Simulation summary

the reaction Ta(NH3)Cp2* → TaCp2* + NH3* on N-terminated ε-TaN(10-11) was studied in rev-vdW-DF2 (remark: this method missed its lab check), where its ETS − EIS, with the adsorbed reactant as initial state equals 0.74 eV.
SiF3N(CH3)2(a) → N(CH3)2(a) + SiF3(a), CoSi2(110), Co/Si termination was studied in optB88-vdW//rev-vdW-DF2 (remark: the same calculation in rev-vdW-DF2 missed its lab check; a lower path, on which other bonds change too, may exist), where its ETS − EIS, with the adsorbed reactant as initial state equals 0.76 eV and its TS energy vs. gas-phase reactant equals 0.07 eV.
Within optB88-vdW//rev-vdW-DF2, CH3CC* dissociating to CH2CC* + H* on Al/Cu-terminated η2-CuAl(001) (b < c < a) (remark: the same calculation in rev-vdW-DF2 missed its lab check) is found to have an ETS − EIS, with the adsorbed reactant as initial state of 1.41 eV.
hydrogen transfer from adsorbed SiHI3 to the Si-terminated HfSi(210) surface (b < c < a setting) to form adsorbed SiI3 was studied in r2SCAN+rVV10//rev-vdW-DF2 (remark: the same calculation in rev-vdW-DF2 missed its lab check; an adsorbate has partly split; it probably has a faster way to split; only an estimate, as no saddle converged; further bonds break past the saddle), where its ETS − EIS, with the adsorbed reactant as initial state equals 0.99 eV.